wurtzite germanium carbide in P63mc, hexagonal, at 3 GPa | PBEsol | computed band gap: 2.30 eV
SnNbS2Se2 in P3m1, trigonal | PBE+D3(BJ) | density: 5.452 g/cm³ | mean distance to the nearest neighbour: 2.571 Å | lattice constant a: 3.574 Å | lattice constant c: 11.94 Å | mean distance from the Nb site to its 6 nearest neighbours: 2.570 Å
BaLuO2I in Cmcm, orthorhombic | HSE06 | computed band gap: 4.15 eV
SnSi2 in P-3m1 | PET-MAD-S 1.6 (machine-learned potential) | bulk modulus: 65 GPa
Al3P2As in P3m1, trigonal, -2.4% biaxial strain in the (0001) plane | MACE-MPA-0 (machine-learned potential) | volume: 20.8 Å³/atom
Re2SSe2Te in P3m1, trigonal | PBE+D3(BJ) | net magnetic moment: 0.05 μB/atom
NiCu4 in C2/m | WC | computed band gap: 0.00 eV; vs experimental value: Cu0.8Ni0.2 (alloy): band gap 0 eV (metallic, no gap)
stannic selenide in I-42d, tetragonal, on the lattice of GeSe2 | PBE (remark: without LO-TO splitting) | highest zone-center phonon frequency: 247 cm-1
Zn4SSeTe2 in Pm, monoclinic | PET-OMat-S+D3(BJ) (machine-learned potential) | bulk modulus: 54 GPa
4H-carborundum | PBE | energy relative to the P3m1 structure: -458.8 meV/atom
Ge4SSe2Te in Pm, +2.25% biaxial strain in the (001) plane | rVV10 | lattice constant a: 4.674 Å | lattice constant b: 4.065 Å | lattice constant c: 11.19 Å | density: 4.750 g/cm³ | mean distance to the nearest neighbour: 2.589 Å | shortest distance from Te to its first shell of neighbours: 2.795 Å
BaCuCoAs2 in I-4m2, -2% biaxial strain in the (001) plane | PBE | net magnetic moment: 0.17 μB/atom
Y2InGaO6 in P-6m2, hexagonal, at 1.5 GPa | revPBE | volume: 13.7 Å³/atom
TiWO5 in Pmn21, orthorhombic, +2.25% shear strain between [010] and [001] | r²SCAN | energy relative to the unstrained cell: 1.246 meV/atom | shear stress: 1.345 GPa
YLaCo2Si2 in P4mm, tetragonal, at 6 GPa | PBE | computed band gap: 0.00 eV
LiAuS in Fddd, orthorhombic, +1% biaxial strain in the (100) plane | PBE | computed band gap: 1.57 eV
CuZn2AlS4 in I-42m, tetragonal | PBEsol | hole mass (harmonic mean over directions): 0.554 m_e
CrPdOSe in Pm, monoclinic, +3% uniaxial strain along [100] | PET-OMat-S (machine-learned potential) | volume: 16.2 Å³/atom
Pb2HfTiO6 in P4/mmm, at 3 GPa | r²SCAN | lattice constant a: 4.033 Å | lattice constant c: 7.981 Å | density: 9.422 g/cm³ | mean distance to the nearest neighbour: 2.133 Å | shortest distance from Ti to its first shell of neighbours: 1.905 Å | longest distance from Ti to its first shell of neighbours: 2.017 Å
Ru4Pb3Si in R3, rhombohedral | r²SCAN | computed band gap: 0.00 eV
MnPtGa in P63/mmc, hexagonal, +0.5% uniaxial strain along [1-100] | PBEsol | mean transverse strain: -0.185 %
MgSnO3 in R3c, at 5 GPa | PET-OMat-S (machine-learned potential) | volume: 11.2 Å³/atom
In3GaAl2P6 in P3m1, trigonal, +3.38% shear strain between [11-20] and [0001] | LDA | mean electron effective mass: 0.12 m_e
YLuRu6C4 in P6/mmm, hexagonal, +2.25% biaxial strain in the (0001) plane | r²SCAN | density of states within about 0.4 eV of the Fermi level: 0.422 states/eV per atom | energy relative to the unstrained cell: 19.99 meV/atom | mean in-plane stress, positive in tension: 11.13 GPa
In2Ga2SSe3, sheet, +0.75% biaxial strain in its plane | HSE06@PBE (remark: doubtful) | ionization energy: 6.39 eV
Hg2AsCl in P3m1, trigonal, on the lattice of Cd2AsCl | PBE+D3(BJ) (remark: doubtful) | mean Fermi velocity: 3.825 10⁵ m/s
Zr10CrSb5 in I422, tetragonal, +1% uniaxial strain along [110] | revPBE | density of states within about 0.4 eV of the Fermi level: 0.879 states/eV per atom | energy relative to the unstrained cell: 1.254 meV/atom | uniaxial stress, positive in tension: 1.789 GPa
Be2CGe in P63/mmc, hexagonal | PBE | formation energy: 0.26 eV/atom
TiNiSi2 in Pmn21, orthorhombic | PBEsol | lattice constant a: 3.784 Å | lattice constant b: 5.434 Å | lattice constant c: 4.940 Å | density: 5.320 g/cm³ | mean distance to the nearest neighbour: 2.399 Å | shortest distance from Ni to its first shell of neighbours: 2.344 Å
ScIr2 in Fd-3m, on the lattice of ScNi2 | PBE+rVV10L | density of states within about 0.2 eV of the Fermi level: 0.533 states/eV per atom
Mn2AlP3 in P-6m2, hexagonal, at 9 GPa | PBEsol | lattice constant a: 3.530 Å | lattice constant c: 6.994 Å | density: 5.055 g/cm³ | mean distance to the nearest neighbour: 2.270 Å | mean distance from the P site to its first shell of neighbours: 2.521 Å
alpha-tungstia in P4/nmm, tetragonal | PBEsol (remark: without LO-TO splitting) | highest zone-center phonon frequency: 1029 cm-1